First-principles data

## Fr2PtF6 [Fm-3m], with the lattice vectors of Fr2NiF6
HSE06 results
energy at which optical absorption first reaches 10 per micrometre: 7.202 eV
reflectivity at 589 nm: 4.682 %
refractive index at 589 nm: 1.552
k at 589 nm: 0.000
refractive index at 193 nm: 1.800
k at 193 nm: 0.000